| Formula | Space group | Theory | Near-Fermi-level density of states (DOS, window half-width ≈ 0.4 eV) [states/eV per atom] |
|---|---|---|---|
| TaWGeSi3 | Cm | r²SCAN | 0.225 |